We ran PBEsol on HSE06 geometries on an Au atom occupying an Al lattice site in AlN (charge -1, spin 1/2, about C3v symmetry, nucleus: Al with 4 N at 1.86 to 1.91 Å, 3.11 Å from the atom with the most spin, mean of 3 alike) and found that its aluminum-27 nuclear quadrupole coupling eQV_zz/h is 3.99 MHz and its net unpaired spin inside the atomic Voronoi polyhedron is 0.003 electrons.